low-density amorphous structure of InGaZnO4 at 5.24 grams per cubic centimetre, O atom (bonded to 2 Ga and 1 Zn; 3.33 Å from the defect) at interstitial H (charge -1; as a hydroxyl; nearest metals Zn at 2.4 Å, Ga at 2.6 Å, In at 2.6 Å, In at 2.7 Å and Ga at 2.9 Å)
functional: DFT-r2SCAN
remark: such values missed their lab check; a learned potential made the glass; metals trap two of the electrons, and in HSE06 such forms are almost never as stable as charge +1
¹⁷O NMR quadrupolar coupling parameter C_Q: 4.99 MHz
quadrupolar asymmetry: 0.64